Pb-doped InGaZnO4 (R3m, 25% of Zn sites substituted, 3.1×10²¹ cm⁻³) (Ga and Zn on distinct layers, neutral supercell dopants, host r2SCAN lattice constants, m site symmetry) was studied in DFT-r2SCAN (remark: not checked against measurements; the host is distorted throughout the cell), where its average Pb nearest-neighbor distance equals 2.270 Å, its shortest Pb nearest-neighbor distance equals 2.265 Å, its maximum nearest-neighbor (NN) distance d_max of Pb equals 2.273 Å, its off-centre displacement of lead equals 0.09 Å, its average first-nearest-neighbor (1NN) distance at the host site prior to substitution equals 1.987 Å and its average linear lattice strain if the cell were allowed to relax equals 1.596 %.